DFT results

formula; symmetry; theory; result
TiF₄; C2/c; r²SCAN+rVV10; "average on-site force constant of Ti 555 N/m; average on-site force constant of F 167 N/m"
Gd₃CdAlS₇; P6₃; r²SCAN and HSE06; static dielectric constant 16.7